First-principles data

At the r2SCAN+rVV10 level, Sr2PI2 in C2/m shows a theoretical density of 4.29 g cm⁻³, a decomposition energy ΔE_d (compound minus competing phases) of 40 meV/atom and a cohesion energy of 3.73 eV/atom. At the r2SCAN meta-GGA level, Co2MnCrO8H2 in P1, no. 1 shows a bulk modulus K of 224 GPa. According to DFT (PBE), CuNaCl2 in I-42d, no. 122 has an E_form of -1.1 eV/atom. At the r2SCAN meta-GGA level, MgLuBC2 in I-4m2, no. 119 shows a magnetic moment per atom of 0.0 μB/atom.